Simulation summary

SevenNet-l3i5 (machine-learned potential) predicts that Si substituting for In (site 2 of 2) in In₂Ga₄BP₇ (Cm, No. 8) (1 in every 4 substituted) has a substitution energy E_sub of -0.26 eV.

PBEsol predicts that Hf substituting for Zr (14-fold site) in Zr6FeSb2 (P31m) (1 in 18) has a substitution energy E_sub of 0.03 eV.

r2SCAN predicts that Pb substituting for Bi (site 2 of 2) in CsBi₂Br₇ (P-1, No. 2) (1 in every 8 substituted) has a substitution energy E_sub of 0.67 eV.

WC gives Pt substituting for In (site 1 of 2) in c-In₂O₃ (1 in every 16 substituted) (remark: doubtful: it includes the strain energy of another functional's geometry) a substitution energy E_sub of 3.39 eV.